Calculated properties

Calculations on a free-standing (111)-cut slab of Pbca TiO₂ (brookite) containing 4 layers of metal atoms (4 adsorbed HF per face per 74 Å² surface unit cell, indices based on a 9.2 × 5.4 × 5.1 Å unit cell) with PBEsol on r2SCAN+rVV10 geometries (remark: not checked against measurements; sensitive to the arrangement of H) yield a magnitude of the difference between its faces' vacuum levels of 0.01 eV.